First-principles data

At the optB88-vdW//rev-vdW-DF2 level, CCCHCHCHCC_ads on ruthenium (101̄5) (remark: the same calculation in rev-vdW-DF2 missed its lab check) shows an E_f (vs. CH₄(g), H₂(g)) of 6.83 eV. According to HISS, an interstitial O2 molecule in amorphous InGaZnO4 of low density (4.75 g/cm³) (at a site beside a void where it rests at charge 0 as a triplet O2 molecule, with O bonded to no metal, and O bonded to no metal, Fermi level at the conduction band minimum, against O2 gas) (remark: a learned potential made the glass; not checked against measurements, and a related check on crystals missed; without dispersion; one site in one model) has a defect formation energy E^f[X^q] for q = 0 of 0.00 eV, a defect formation energy E^f[X^q] for q = -1 of -0.80 eV and a defect formation energy E^f[X^q] for q = -2 of -1.22 eV.